Calculated properties

uncovered W(110) compared with a NH2/NH3 (3:1)-terminated AlN(0001) surface, one group per top Al atom, initial uptake of tetrakis(dimethylamido)hafnium after the inhibitor (dimethylamino)trimethylsilane (100 Pa; a layer with a one-molecule gap in each cell wherever it stays), precursor gas at 10 Pa by transition-state theory on rev-vdW-DF2//r2SCAN+rVV10 (no better than guessing on published processes) (remark: this method missed its lab check on sticking probabilities; first steps on ideal surfaces, not a film's selectivity; this approach missed its lab check on selectivity; uptake on W(110) may be too high) => log10 of the uptake rate ratio of W(110) to AlN at 150 °C 11.4, log10 of the uptake rate ratio of W(110) to AlN at 250 °C 10.8, log10 of the uptake rate ratio of W(110) to AlN at 350 °C 10.4